Computed values

compound & system & theory & remark & E_seg relative to a substitutional site in bulk Ru (negative if bound) [eV] \\
\hline
Si solute at the (10-12)[1-210] symmetrical tilt grain boundary in hcp Ru & replacing ruthenium 2.9 Å from the grain-boundary plane, one solute atom for every 0.69 nm² & r2SCAN & this method missed its lab check & -0.31 \\